Simulation summary

orthorhombic Zn6Ag6Nd(031) slab (Immm) by r²SCAN -> surface energy per unit area 1.08 J/m²
monticellite (calcium magnesium orthosilicate) by r²SCAN -> fully quasi-harmonic mean linear thermal expansivity at T = 300 K computed with r2SCAN 9.5 ×10⁻⁶ K⁻¹, fraction of the positive contribution to thermal expansion canceled by modes with negative Grüneisen parameters at 300 K (r2SCAN) 0.00 % [expt.: linear thermal expansion coefficient = 10.8 10⁻⁶/K (monticellite)]
tetragonal ordered ZnSe0.5S0.5 (P-4m2) by GGA-PBEsol -> density 4.84 g/cm3, formation energy ΔE_cp relative to the most competing phases 10 meV per atom
CuAu-I ordered InGaAs2 (P-4m2) by r²SCAN -> V/N 25.5 Å^3/atom
NaScGe2O6 (C2/c), (11-1) surface by r²SCAN -> surface energy per unit area 0.98 J/m²
monoclinic Co2Te3O8(111) slab (C2/c) by r²SCAN -> H2O adsorption energy (ΔE_ads) at a cationic metal or metalloid center -0.86 eV, CO adsorption energy (ΔE_ads) at a cationic metal or metalloid center -0.85 eV, adsorption energy difference (CO minus H2O) at a metal or metalloid cation site 0.01 eV
monoclinic Rh4GeAs3 (Pm), interstitial helium by r²SCAN -> binding energy for single-He insertion -2.61 eV, volume change on inserting one He atom 6.2 Å³, change in total magnetization of the cell upon insertion of one He atom 0.00 μ_B
CuHg2BSe4 (I-4) by r2SCAN+rVV10 -> density 7.44 g/cm3, formation energy ΔE_cp relative to the most competing phases 38 meV per atom, cohesive energy 3.04 eV per atom
triclinic Bi16ZrO40S7 (P1) by HSE -> calculated direct band gap 3.66 eV, calculated band gap with SOC 3.06 eV, density 7.08 g/cm3, formation energy ΔE_cp relative to the most competing phases 107 meV per atom
rhombohedral SnGe4Te4Se (R3m) by the study of doping limits (r2SCAN, against HSE06's band edges) -> n-type dopability limit below the conduction-band minimum (CBM) 0.67 eV, p-type doping limit above the VBM -0.36 eV
B2 ZnMn by r²SCAN -> maximum magnetic moment on an individual atom 3.82 μ_B, spontaneous magnetization 0.00 T, modulus of the electron spin polarization P(E_F) 0.00 %, magnetic energy difference ΔE = E_other − E_FM (lowest-energy other order) -27 meV per magnetic atom [expt.: Mn0.50Zn0.50 (alloy, β1, CsCl type, Pm-3m): ordered moment = 3.4 μB (for Mn, canted, total Mn moment, neutron diffraction)]
Ba7PbW8O32 (I-4) by B3LYP -> E_form -2.81 eV per atom
orthorhombic Be2MgTe3 (Cmc2_1) by HSE -> calculated E_g 3.15 eV
cubic ordered Ba0.5Ca0.5Hg (Fm-3m) by r²SCAN -> density 7.58 g/cm3, formation energy ΔE_cp relative to the most competing phases 47 meV per atom, cohesive energy 1.81 eV per atom, total DOS at the Fermi energy 0.71 per eV per atom
CsCl-type CoSc(110) slab by r²SCAN (remark: on (110), nearest to Co and Sc) -> r2SCAN activation energy for dissociation of adsorbed H2O 0.18 eV, r2SCAN energy of H2O fragments coadsorbed on neighboring sites -3.34 eV, r2SCAN transition-state energy for H2O dissociation -0.785 eV
Sr2PdZn (R3m), (0001) surface by RPA, on RPBE's structures -> ΔE_H* (RPA) -0.46 eV
ScGaO3 (P63cm) by r²SCAN -> calculated E_g 3.87 eV
monoclinic Mn2As3O6Cl (P2/c) by r2SCAN+U+rVV10 -> net magnetic moment μ 0.00 μ_B/atom
trigonal La2CaC(0001) slab (P-3m1) by r²SCAN -> surface energy per unit area 0.50 J/m²
rhombohedral Al3NiZr2(02-21) slab (R-3m) by RPBE -> non-dissociative N2 adsorption energy with the RPBE functional -1.28 eV
monoclinic Bi2Pd3Sr (C2/m) by r²SCAN -> calculated E_g 0.00 eV
triclinic Ir4BiBa5O18 (P1) by r2SCANh -> calculated direct band gap 1.65 eV, density 7.41 g/cm3, formation energy ΔE_cp relative to the most competing phases 28 meV per atom
monoclinic Zn2CdS3 (Cc) by an optimally tuned hybrid with spin-orbit coupling -> calculated E_g 3.38 eV
trigonal Ta2CuS4 (P3m1) by r²SCAN -> E_form -1.05 eV per atom